Task: estimate the rev-vdW-DF2 result for CH₃ adsorbed on Ir(211) already carrying 12.8 F adatoms per square nanometre (slab area 1.09 × 10⁻¹⁴ cm² per cell) (remark: the layer rearranges into a higher form than its reference, and a lower one may exist).
Answer: shortest adsorbate-to-substrate C–Ir bond distance 2.14 Å, shortest adsorbate-to-substrate H–Ir bond distance 1.95 Å and longest C-H bond length in the adsorbate 1.16 Å